CH3C(CH2)CH3(ads) → CH3C(CH2)CH2(ads) + H(ads) on the Mo(111) surface was studied in rev-vdW-DF2 (remark: this method missed its lab check), where its reaction barrier measured from the adsorbed reactant equals 0.21 eV and its apparent activation barrier, referenced to the gas-phase reactant equals -1.17 eV.